Computed values

NiAl (space group Pm-3m, #221), isolated [110] nanowire with a diameter of 0.94 nm, made, wire stoichiometry Al12Ni12, 24-atom 1D unit cell, axial current, 300 K, resolved by projection on spheres around the atoms
functional: r2SCAN
share of the ballistic conductance (on the undercoordinated atoms): 86.0 %